Calculated properties

formula	space group	case	method	remark	computed minimum direct energy gap [eV]	measured
SiWO5	No. 6	(001) plane strained biaxially by +0.5%	GGA-PBE	-	2.574	-
B1 SrO	-	-	B3LYP	-	5.329	smallest direct gap = 5.79 eV (NaCl structure, 2 K, at X)
NbTaK2O6	No. 225	7.5 GPa	HSE06@PBE	-	3.782	-
Cd4SSe2Te	No. 6	+2% biaxial strain in (001), no Poisson relaxation	HSE06@PBE	-	0.954	-
rhombohedral BiAlO3	R3c	-	revPBE	-	3.082	-
MoTiS4	No. 187	2 GPa	GFN1-xTB (tight binding)	doubtful: the gap is so narrow that the bands may be crossed or inverted	0.446	-
InY4N5	No. 166	-	PBEsol0	-	2.807	-
cubic AgCs2SbBr6	-	(001) plane strained biaxially by -3%	AM05	-	1.807	-